According to scalar-relativistic Hartree-Fock, the neon–cobalt neutral-atom pair in isolation (lowest electronic state found, classical scattering by the repulsive part of the potential, by centre-of-mass energy) (remark: not checked against measurements) has a σm at 100 eV of 2.62 Å², a σm at 300 eV of 1.42 Å², a σm at 1000 eV of 0.669 Å² and a σm at 3000 eV of 0.308 Å².
According to scalar-relativistic r²SCAN, the sulfur–cadmium neutral-atom pair in isolation (lowest electronic state found, classical scattering by the repulsive part of the potential, by centre-of-mass energy) (remark: not checked against measurements) has a σm at 100 eV of 3.85 Å², a σm at 300 eV of 2.38 Å², a σm at 1000 eV of 1.27 Å² and a σm at 3000 eV of 0.614 Å².
At the scalar-relativistic Hartree-Fock level, the boron–strontium neutral-atom pair in isolation (lowest electronic state found, classical scattering by the repulsive part of the potential, by centre-of-mass energy) (remark: not checked against measurements) shows a σm at 100 eV of 2.58 Å², a σm at 300 eV of 1.37 Å², a σm at 1000 eV of 0.594 Å² and a σm at 3000 eV of 0.243 Å².
According to scalar-relativistic LDA, an isolated pair of neutral Si and Rh atoms (lowest electronic state found, classical scattering by the repulsive part of the potential, by centre-of-mass energy) (remark: not checked against measurements) has a σm at 100 eV of 3.52 Å², a σm at 300 eV of 2.23 Å², a σm at 1000 eV of 1.13 Å² and a σm at 3000 eV of 0.544 Å².
According to scalar-relativistic MP2, the nickel–rhenium neutral-atom pair in isolation (lowest electronic state found, classical scattering by the repulsive part of the potential, by centre-of-mass energy) (remark: not checked against measurements; less sure, as one determinant describes the pair poorly; far from CCSD(T), as second order isn't enough) has a σm at 100 eV of 4.04 Å².
At the scalar-relativistic r²SCAN level, the niobium–iodine neutral-atom pair in isolation (lowest electronic state found, classical scattering by the repulsive part of the potential, by centre-of-mass energy) (remark: not checked against measurements) shows a σm at 100 eV of 5.73 Å², a σm at 300 eV of 3.56 Å², a σm at 1000 eV of 1.92 Å² and a σm at 3000 eV of 1.03 Å².
At the scalar-relativistic MP2 level, the lithium–molybdenum neutral-atom pair in isolation (lowest electronic state found, classical scattering by the repulsive part of the potential, by centre-of-mass energy) (remark: not checked against measurements; less sure, as one determinant describes the pair poorly) shows a σm at 100 eV of 1.97 Å², a σm at 300 eV of 1.02 Å², a σm at 1000 eV of 0.441 Å² and a σm at 3000 eV of 0.167 Å².
According to scalar-relativistic r²SCAN, the oxygen–cesium neutral-atom pair in isolation (lowest electronic state found, classical scattering by the repulsive part of the potential, by centre-of-mass energy) (remark: not checked against measurements) has a σm at 100 eV of 3.17 Å², a σm at 300 eV of 1.93 Å², a σm at 1000 eV of 0.934 Å² and a σm at 3000 eV of 0.428 Å².
At the scalar-relativistic CCSD(T) level, the fluorine–molybdenum neutral-atom pair in isolation (lowest electronic state found, classical scattering by the repulsive part of the potential, by centre-of-mass energy) (remark: not checked against measurements) shows a σm at 100 eV of 2.68 Å², a σm at 300 eV of 1.64 Å² and a σm at 1000 eV of 0.851 Å².
According to scalar-relativistic CCSD(T), an isolated pair of neutral Mn and Nb atoms (lowest electronic state found, classical scattering by the repulsive part of the potential, by centre-of-mass energy) (remark: not checked against measurements; less sure, as one determinant describes the pair poorly) has a σm at 100 eV of 3.49 Å², a σm at 300 eV of 2.31 Å², a σm at 1000 eV of 1.34 Å² and a σm at 3000 eV of 0.696 Å².
At the scalar-relativistic CCSD(T) level, the sodium–manganese neutral-atom pair in isolation (lowest electronic state found, classical scattering by the repulsive part of the potential, by centre-of-mass energy) (remark: not checked against measurements; less sure, as one determinant describes the pair poorly) shows a σm at 100 eV of 2.82 Å², a σm at 300 eV of 1.52 Å², a σm at 1000 eV of 0.698 Å² and a σm at 3000 eV of 0.319 Å².
At the scalar-relativistic r²SCAN level, an isolated pair of neutral Br and Rb atoms (lowest electronic state found, classical scattering by the repulsive part of the potential, by centre-of-mass energy) (remark: not checked against measurements) shows a σm at 100 eV of 4.94 Å², a σm at 300 eV of 2.90 Å², a σm at 1000 eV of 1.50 Å² and a σm at 3000 eV of 0.787 Å².
At the scalar-relativistic LDA level, the iron–tellurium neutral-atom pair in isolation (lowest electronic state found, classical scattering by the repulsive part of the potential, by centre-of-mass energy) (remark: not checked against measurements) shows a σm at 100 eV of 4.37 Å², a σm at 300 eV of 2.78 Å², a σm at 1000 eV of 1.49 Å² and a σm at 3000 eV of 0.788 Å².
At the scalar-relativistic CCSD(T) level, the sulfur–selenium neutral-atom pair in isolation (lowest electronic state found, classical scattering by the repulsive part of the potential, by centre-of-mass energy) (remark: not checked against measurements) shows a σm at 100 eV of 3.68 Å², a σm at 300 eV of 2.13 Å² and a σm at 1000 eV of 1.06 Å².
According to scalar-relativistic Hartree-Fock, the krypton–rhenium neutral-atom pair in isolation (lowest electronic state found, classical scattering by the repulsive part of the potential, by centre-of-mass energy) (remark: not checked against measurements) has a σm at 100 eV of 5.21 Å², a σm at 300 eV of 3.28 Å², a σm at 1000 eV of 1.82 Å² and a σm at 3000 eV of 1.00 Å².
At the scalar-relativistic LDA level, the magnesium–strontium neutral-atom pair in isolation (lowest electronic state found, classical scattering by the repulsive part of the potential, by centre-of-mass energy) (remark: not checked against measurements) shows a σm at 100 eV of 3.76 Å², a σm at 300 eV of 2.01 Å², a σm at 1000 eV of 0.978 Å² and a σm at 3000 eV of 0.447 Å².